Simulation summary

Calculations on gaseous CCl4 (name: carbon tetrachloride) with PBE0-D3(BJ)//ωB97X-D3(BJ) (remark: not checked against measurements) yield an adiabatic ionization energy (the cation is in loosely held pieces) of 10.68 eV, an adiabatic electron affinity (the anion is much stretched) of 1.17 eV and an anion vertical detachment energy (the anion is much stretched) of 2.93 eV.